Crystal	Space group	Method	Elastic constant C44 [GPa]	Poisson's ratio (Hill average)	Longitudinal speed of sound in a polycrystal [km/s]	Transverse speed of sound in a polycrystal [km/s]	Elastic Debye temperature [K]
Ta3Mn2	No. 166	PET-OMat-S (machine-learned potential)	97.18	0.336	4.750	2.360	317.9